Computed values

1. hydrogenated a-SiCN containing 39 atom % H (Si36N22C28H54 supercell), reaction Si-CH3 + CH3OH → Si-OCH3 + CH4 of one molecule with one Si-CH3 bond, at one 1.86 Å bond picked for a low product, with the attacked Si bonded to 1 H, 2 N and 1 C, and the leaving C to 3 H and 1 Si at angles of 105°, 107° and 120° to the bond, at the transition state: r2SCAN+rVV10 (remark: the glass is a bond-switching model) partial charge of the attacked silicon from Bader analysis 2.96 e, Bader charge on the leaving C atom -0.58 e, Bader charge of the oxygen from the molecule -1.29 e, AIM charge on the hydrogen atom being transferred 0.38 e